Calculated properties

Compound, Space group, System, Functional, Remark, Highest zone-center phonon frequency [cm-1]
C20H8N2S4, P21, at 1.5 GPa, rVV10, without LO-TO splitting, 3190
Ca2SrUO6, R-3, -, r2SCAN meta-GGA, without LO-TO splitting, 716
trigonal Cd₂SnSSe₂, #164, -, PET-MAD-S 1.6 (machine-learned potential), without LO-TO splitting, 218
hexagonal Ca₃Ag₃BiP₂, #174, -, PET-MAD-S 1.6 (machine-learned potential), without LO-TO splitting, 236
CaPdAu, Imma, -, SevenNet-0 (machine-learned potential), without LO-TO splitting, 202
hcp Ni, P63/mmc, -, DFT (PBEsol), without LO-TO splitting, 305
monoclinic Sr₄Ni₃AuIn₄, #6, -, MACE-MPA-0 (machine-learned potential), without LO-TO splitting, 137
tetragonal AgIn₃As₂S₂, #115, -, PET-MAD-S 1.6 (machine-learned potential), without LO-TO splitting, 281
hexagonal YPtPdIn, #186, -, MACE-MPA-0 (machine-learned potential), without LO-TO splitting, 158
monoclinic FePtSe₄, #14, -, PET-OMat-S (machine-learned potential), without LO-TO splitting, 243
monoclinic TaNb₄VC₃, #8, -, SevenNet-0 (machine-learned potential), without LO-TO splitting, 619
tetragonal Co₂WGe₂, #139, -, HSE06 hybrid DFT, without LO-TO splitting, 376
trigonal Ba₃Fe₂GeO₉, #164, -, SevenNet-l3i5 (machine-learned potential), without LO-TO splitting, 533
orthorhombic Ta₄Ru₂CoCu, #38, -, PET-OMat-S (machine-learned potential), without LO-TO splitting, 194
rhombohedral BaSr₂Sc₄O₉, #166, -, DFT (PBEsol), without LO-TO splitting, 747
tetragonal Tl₂NbBr₂I₄, #139, -, DFT (PBEsol), without LO-TO splitting, 264
tetragonal Zr₂FeCo, #123, -, MACE-MPA-0 (machine-learned potential), without LO-TO splitting, 211
CrTi2HfN4, Cmmm, -, PET-OMat-S (machine-learned potential), without LO-TO splitting, 615
VNiGa, P63/mmc, -, DFT (PBEsol), without LO-TO splitting, 288
hexagonal PbTiTeO₆, #188, -, DFT (PBEsol), without LO-TO splitting, 672
trigonal CuLi₂IrH₆, #164, -, SG4, without LO-TO splitting, 2013
monoclinic Ni₂Ti₃Cu₃Al₂, #6, -, MACE-MPA-0 (machine-learned potential), without LO-TO splitting, 348
tetragonal ZrPt₂Ni, #139, -, HSE06 hybrid DFT, without LO-TO splitting, 197
rhombohedral MgIn₂CdCl₆, #146, -, PET-OMAD-S (machine-learned potential), without LO-TO splitting, 284
tetragonal TaPd₂Cu, #139, -, DFT (PBEsol), without LO-TO splitting, 226
hexagonal NaBeAs, #194, -, r2SCAN meta-GGA, without LO-TO splitting, 582
Ga2PAs, P-4m2, on the lattice of In2PAs, PBEsol+D3(BJ), without LO-TO splitting, 277
monoclinic C₃₂H₁₆O₆, #14, at 3 GPa, PET-OMAD-S+D3(BJ) (machine-learned potential), without LO-TO splitting, 3149
orthorhombic Nb₅Pb, #65, -, PET-MAD-S 1.6 (machine-learned potential), without LO-TO splitting, 225
tetragonal MoRh₃Pt₄, #139, -, PET-OMat-S (machine-learned potential), without LO-TO splitting, 201
Sr2Al2O5, Immm, -, MACE-MPA-0 (machine-learned potential), without LO-TO splitting, 1012
monoclinic K₂AuAgTe₂, #12, -, PET-OMat-S (machine-learned potential), without LO-TO splitting, 210